tetragonal Mo2IrB2 in P4/mbm by r2SCAN meta-GGA -> electrons per atom (filled shells, Mo 4d) 5.1, band centre from the Fermi level (filled shells, Mo 4d) -3.42 eV, electrons per atom (filled shells, Ir 5d) 7.7, band centre from the Fermi level (filled shells, Ir 5d) -4.26 eV, electrons per atom (filled shells, B 2p) 2.5, band centre from the Fermi level (filled shells, B 2p) -4.89 eV
Y2Co14B in P42/mnm by r2SCAN meta-GGA -> electrons per atom (filled shells, Y 4d) 2.3, band centre from the Fermi level (filled shells, Y 4d) -2.59 eV, electrons per atom (filled shells, Co 3d) 7.8, band centre from the Fermi level (filled shells, Co 3d) -2.73 eV, electrons per atom (filled shells, B 2p) 2.8, band centre from the Fermi level (filled shells, B 2p) -4.34 eV
trigonal Ba2RhBi6 in P-3m1 by r2SCAN+rVV10 -> electrons per atom (filled shells, Ba 5p) 6.0, band centre from the Fermi level (filled shells, Ba 5p) -14.24 eV, electrons per atom (filled shells, Rh 4d) 8.5, band centre from the Fermi level (filled shells, Rh 4d) -2.59 eV, electrons per atom (filled shells, Bi 6s) 1.9, band centre from the Fermi level (filled shells, Bi 6s) -10.95 eV
Ag2ICl6 in C2/c by r2SCAN+rVV10 -> electrons per atom (filled shells, Ag 4d) 9.7, band centre from the Fermi level (filled shells, Ag 4d) -2.94 eV, electrons per atom (filled shells, I 5p) 4.0, electrons per atom (filled shells, Cl 3p) 5.4, band centre from the Fermi level (filled shells, Cl 3p) -2.67 eV
Pd6Pt2Ge in P-1 by r2SCAN meta-GGA -> electrons per atom (filled shells, Ge 4p) 2.6, band centre from the Fermi level (filled shells, Ge 4p) -4.57 eV
tetragonal La3Ag4P4O2 in I4/mmm by r2SCAN meta-GGA -> electrons per atom (filled shells, La 5d) 1.6, band centre from the Fermi level (filled shells, La 5d) -3.30 eV, electrons per atom (filled shells, La 4f) 0.2, band centre from the Fermi level (filled shells, La 4f) -2.34 eV, electrons per atom (filled shells, Ag 4d) 9.8, band centre from the Fermi level (filled shells, Ag 4d) -4.94 eV
C15H15F3N4O2 in P-1 by r2SCAN+rVV10 -> electrons per atom (filled shells, N 2p) 3.5, band centre from the valence band top (filled shells, N 2p) -6.86 eV, electrons per atom (filled shells, F 2p) 5.1, band centre from the valence band top (filled shells, F 2p) -7.28 eV
orthorhombic manganese tetrafluoroborate in Pnma by r2SCAN+U -> electrons per atom (filled shells, Mn 3d) 5.1, band centre from the valence band top (filled shells, Mn 3d) -0.82 eV, electrons per atom (filled shells, B 2p) 0.8, band centre from the valence band top (filled shells, B 2p) -5.89 eV, electrons per atom (filled shells, F 2p) 5.6, band centre from the valence band top (filled shells, F 2p) -3.58 eV
tetragonal YScTi2Ge2 in P4mm by r2SCAN meta-GGA -> electrons per atom (filled shells, Ge 4s) 1.4, band centre from the Fermi level (filled shells, Ge 4s) -8.69 eV, electrons per atom (filled shells, Ge 4p) 3.4, band centre from the Fermi level (filled shells, Ge 4p) -2.48 eV
LaMg5Ga3 in Cmcm by r2SCAN meta-GGA -> electrons per atom (filled shells, Ga 4p) 3.4, band centre from the Fermi level (filled shells, Ga 4p) -2.03 eV
Hf4MnBi2 in I4/mcm by r2SCAN meta-GGA -> electrons per atom (filled shells, Bi 6p) 3.6, band centre from the Fermi level (filled shells, Bi 6p) -2.96 eV
monoclinic C5H10ClN3 in P2_1/c by r2SCAN+rVV10 -> electrons per atom (filled shells, C 2p) 2.8, band centre from the valence band top (filled shells, C 2p) -5.19 eV, electrons per atom (filled shells, H 1s) 0.6, band centre from the valence band top (filled shells, H 1s) -6.44 eV, electrons per atom (filled shells, N 2p) 3.7, band centre from the valence band top (filled shells, N 2p) -5.82 eV
orthorhombic KLiWO4·H2O in Pbca by r2SCAN meta-GGA -> electrons per atom (filled shells, H 1s) 0.4, band centre from the valence band top (filled shells, H 1s) -6.10 eV
hexagonal Cr4ZnGaC2 in P-6m2 by r2SCAN meta-GGA -> electrons per atom (filled shells, Cr 3d) 5.0, band centre from the Fermi level (filled shells, Cr 3d) -2.48 eV, electrons per atom (filled shells, Zn 3d) 10, band centre from the Fermi level (filled shells, Zn 3d) -7.05 eV, electrons per atom (filled shells, Ga 4s) 1.1, band centre from the Fermi level (filled shells, Ga 4s) -6.44 eV
monoclinic Ba2FeV2O9 in P2_1/m by r2SCAN+U -> electrons per atom (filled shells, Ba 5p) 5.9, band centre from the valence band top (filled shells, Ba 5p) -10.09 eV, electrons per atom (filled shells, Fe 3d) 5.6, band centre from the valence band top (filled shells, Fe 3d) -5.77 eV, electrons per atom (filled shells, V 3d) 3.0, band centre from the valence band top (filled shells, V 3d) -2.93 eV
monoclinic C4H9B5La2O15 in Cc by r2SCAN+rVV10 -> electrons per atom (filled shells, B 2p) 1.1, band centre from the valence band top (filled shells, B 2p) -5.20 eV, electrons per atom (filled shells, C 2p) 2.5, band centre from the valence band top (filled shells, C 2p) -4.40 eV, electrons per atom (filled shells, O 2p) 4.8, band centre from the valence band top (filled shells, O 2p) -2.91 eV
Mn2Co5GeB2 in P4/mbm by r2SCAN meta-GGA -> electrons per atom (filled shells, Ge 4p) 3.0, band centre from the Fermi level (filled shells, Ge 4p) -4.63 eV, electrons per atom (filled shells, B 2p) 2.7, band centre from the Fermi level (filled shells, B 2p) -4.56 eV
monoclinic Co4InO8 in C2/m by r2SCAN+U -> electrons per atom (filled shells, O 2p) 4.9, band centre from the valence band top (filled shells, O 2p) -3.57 eV
Pd5RhTe12 in C2/m by r2SCAN+rVV10 -> electrons per atom (filled shells, Pd 4d) 9.1, band centre from the Fermi level (filled shells, Pd 4d) -3.96 eV, electrons per atom (filled shells, Rh 4d) 8.3, band centre from the Fermi level (filled shells, Rh 4d) -2.77 eV, electrons per atom (filled shells, Te 5s) 1.9, band centre from the Fermi level (filled shells, Te 5s) -11.62 eV
Sr2USe4 in Pbam by r2SCAN+rVV10 -> electrons per atom (filled shells, U 6d) 2.3, electrons per atom (filled shells, U 5f) 2.9, band centre from the valence band top (filled shells, U 5f) -0.83 eV, electrons per atom (filled shells, Se 4p) 4.9, band centre from the valence band top (filled shells, Se 4p) -2.53 eV
rhombohedral tantalum(IV) selenide in R-3m by r2SCAN+rVV10 -> electrons per atom (filled shells, Ta 5d) 3.9, electrons per atom (filled shells, Se 4p) 4.3, band centre from the Fermi level (filled shells, Se 4p) -3.81 eV
monoclinic titanium pyroarsenate in C2/c by r2SCAN meta-GGA -> electrons per atom (filled shells, Ti 3d) 1.9, band centre from the valence band top (filled shells, Ti 3d) -3.31 eV, electrons per atom (filled shells, As 4s) 0.5, band centre from the valence band top (filled shells, As 4s) -8.71 eV, electrons per atom (filled shells, As 4p) 1.1, band centre from the valence band top (filled shells, As 4p) -4.81 eV
orthorhombic La4AcN5 in Immm by r2SCAN meta-GGA -> electrons per atom (filled shells, La 5d) 1.5, band centre from the valence band top (filled shells, La 5d) -1.78 eV, electrons per atom (filled shells, La 4f) 0.2, band centre from the valence band top (filled shells, La 4f) -1.34 eV, electrons per atom (filled shells, Ac 6d) 1.4, band centre from the valence band top (filled shells, Ac 6d) -1.83 eV
rhombohedral C2H3O3PPb in R-3 by r2SCAN+rVV10 -> electrons per atom (filled shells, C 2p) 3.2, band centre from the valence band top (filled shells, C 2p) -3.87 eV, electrons per atom (filled shells, P 3p) 1.3, band centre from the valence band top (filled shells, P 3p) -5.05 eV, electrons per atom (filled shells, O 2p) 5.0, band centre from the valence band top (filled shells, O 2p) -2.58 eV